DFT results

At the r2SCAN with HSE06 band edges level, C on N's site in Ba(N3)2 (P21/m) (site 2e at 0.35 0.25 0.89) shows an E_ZPL (electron capture, initial charge 0) of 3.49 eV, a Franck–Condon shift for electron capture at charge 0 of 0.85 eV, a mean phonon energy ħω for electron capture at q = 0 of 51 meV, a lower-bound estimate of the Huang–Rhys parameter S for electron trapping in charge state 0 of 16.7, a classical energy barrier to non-radiative electron capture by the defect in charge state 0 of 2.05 eV and a PL band maximum ħω_max for radiative capture of a CBM electron in charge state 0 of 2.64 eV.

At the r2SCAN+rVV10 with HSE06 band edges level, a H interstitial defect in Ba2ZnSb2 (No. 72) (in the growth that favours it most) shows a formation energy with the Fermi level at midgap of 1.27 eV.

According to r2SCAN, the (11-20) surface of LaInO3 (No. 185) (top layer InO2, then La2O2) has a surface energy per unit area of 0.78 J/m2.

At the r2SCAN level, Al migration by the interstitial mechanism in TiO2 (rutile, charge +3) (remark: this method missed its lab check) shows a [0 0 1] migration barrier of 0.34 eV.

At the HSE06 level, Li replacing Mg in olivine-type Mg2GeSe4 (site 4c at 0.23 0.25 0.5) shows a (+1/-1) thermodynamic transition level above the valence band edge of 0.42 eV and a (+1/-1) thermodynamic transition level below the conduction band edge of 2.01 eV.

According to HSE06, a H interstitial defect in wurtz-stannite Ag2CdSiS4 has a (+1/-1) thermodynamic transition level above the valence band edge of 1.63 eV and a (+1/-1) thermodynamic transition level below the conduction band edge of 0.58 eV.

At the HSE06 level, Mg on Ga's site in Cu3GaAl2Se6 (C2) shows a (0/-1) thermodynamic transition level above the valence band edge of 0.08 eV and a (0/-1) thermodynamic transition level below the conduction band edge of 1.83 eV.

According to r2SCAN with HSE06 band edges, a vacancy on the B sublattice in CaB2C2 (No. 140) (remark: further charges may be stable) has a zero-phonon line for hole capture in charge state +2 of 0.65 eV, a lattice reorganization energy λ (h⁺ capture, initial q = +2) of 0.25 eV, a ⟨ħω⟩ (h⁺ capture, initial q = +2) of 85 meV, a lower limit of the Huang-Rhys parameter for hole capture at q = +2 of 3.0, a classical barrier ΔEb for non-radiative hole capture in the +2 charge state of 0.16 eV and an emission maximum assuming radiative hole capture by a center of charge +2 of 0.40 eV.

According to r2SCAN, the (10-1) surface of LuTa3O9 (P21/m) (ending in Lu over 2 O, from the bulk band edges) has a valence band maximum below the vacuum level of 6.51 eV.

According to r2SCAN, a neutral Pd vacancy in MgPd2 (Pnma) (site 4c at 0.16 0.25 0.43, Pd-rich) has an E_form of 1.25 eV.

At the DD-RSH-CAM level, a vacancy on the H sublattice in collinsite (Ca2Mg(PO4)2·2H2O) (site 2i at 0.08 0.17 0.68) shows a (+1/0) thermodynamic transition level above the valence band edge of 2.58 eV, a (+1/0) thermodynamic transition level below the conduction band edge of 7.33 eV, a (0/-1) thermodynamic transition level above the valence band edge of 3.49 eV and a (0/-1) thermodynamic transition level below the conduction band edge of 6.42 eV.

According to r2SCAN, the (113) surface of Ti3Ta3Si4 (Amm2) (ending in Ta over Ti) has a workfunction of 4.06 eV.

According to r2SCAN, LaNiO3 (No. 167) has an E_f of -2.49 eV per atom.

At the r2SCAN level, the (010) surface of Ba3F8 (No. 8) (top layer a half layer of BaF2, then F) shows a surface energy per unit area of 0.40 J/m2.

According to HSE06, a H interstitial defect in scheelite-type YVO4 has a (+1/0) thermodynamic transition level above the valence band edge of 2.70 eV and a (+1/0) thermodynamic transition level below the conduction band edge of 1.70 eV.

According to r2SCAN, the (110) surface of LaNi4Sn (No. 65) (top layer a half layer of Ni, then NiSn) has a workfunction of 4.53 eV.